First-principles data

We ran DFT-HSE06 on NaAg4F7 (P1) and found that its calculated smallest valence-to-conduction band separation at the same k-point is 1.82 eV.
When Ba2IrZn (Amm2) is calculated with DFT-r2SCAN, the CIELAB lightness is 75, the redness (a*) is 3, the CIELAB b* is 1 and the chroma (C*ab) is 3.
We ran r2SCAN+rVV10 on Y6BiP2Te3 (C2/m) and found that its interband ε2 at 3 eV is 7.6 and its interband ε2 at 5 eV is 9.9.
We ran DFT-HSE06 on RuRhP (F-43m) and found that its calculated bandgap is 0.00 eV.